First-principles data

PBEsol predicts that LaYO3 (P3m1) (ε_biax = -0.5% in the (10-10) plane) (remark: without LO-TO splitting) has an ω_max(Γ) of 494 1/cm.

mBJ predicts that Sr2AlTaO6 (P4/mmm) (ε_biax = +1.5% in the (110) plane) (remark: doubtful) has a me* of 0.53 m_0.

EAM (force field) gives FeCo2Pd (P4mm) (+3.6% biaxial strain in the (110) plane) an elastic strain energy of 15.01 meV/atom and an average in-plane stress (tensile positive) of 4.723 GPa.

SevenNet-0 (machine-learned potential) gives Ta2NbN3 (P3) an elastic stiffness constant C44 of 103.8 GPa, a Poisson's ratio from the Hill-averaged bulk and shear moduli of 0.373, a polycrystalline P-wave velocity of 5.802 km s⁻¹, a speed of sound (shear waves, polycrystal) of 2.607 km s⁻¹ and a ΘD (elastic) of 386.6 K.